Computed values

InCoPt2 in P4/mmm by r2SCAN → magnetic moment per atom 0.55 μB/atom
Ni2Sc2Te in P-6m2, on the lattice of Y2Ni2Te by r2SCAN → magnetic moment per atom 0.16 μB/atom
ordered Hf0.5Zr0.5Mn2 in F-43m, +1% uniaxial strain along [110], other dimensions held by HSE06 → magnetic moment per atom 1.84 μB/atom
Ni5Mn in P4/mmm by MGGAC (remark: not the ground state) → magnetic moment per atom 1.22 μB/atom
Pt2MnMg in Pmmm, +2.25% uniaxial strain along [110] by PBEsol → magnetic moment per atom 0.00 μB/atom
PtMoTe4 in P-3m1 by r2SCAN+rVV10 → magnetic moment per atom 0.38 μB/atom
Fr2CsCuF6 in Fm-3m by PBEsol+SOC → magnetic moment per atom 0.20 μB/atom
Rh3V2Mg in P4/mmm by r2SCAN → magnetic moment per atom 0.35 μB/atom
NiPtCo2 in I4/mmm, -1% biaxial strain in the (100) plane by PBEsol → magnetic moment per atom 1.14 μB/atom
Pd2Ni in I4/mmm, +1% uniaxial strain along [001] by BLYP → magnetic moment per atom 0.46 μB/atom
PbCoFeCr in F-43m by HSE06 (remark: doubtful: the cells may be in different spin or electronic states, so their differences needn't come from the stated change) → magnetic moment per atom 0.81 μB/atom
Cu3Ni in C2/m by LDA → magnetic moment per atom 0.00 μB/atom
PtCo3N in Pm-3m, +1% biaxial strain in the (001) plane by PBEsol → magnetic moment per atom 1.00 μB/atom
VHf2C in P63/mmc by HSE06 → magnetic moment per atom 0.46 μB/atom
TaMoVO6 in P42nm by r2SCAN+rVV10 (remark: not the ground state) → magnetic moment per atom 0.44 μB/atom
wolframite-type MoNiO4 by TASK (remark: not the ground state) → magnetic moment per atom 0.33 μB/atom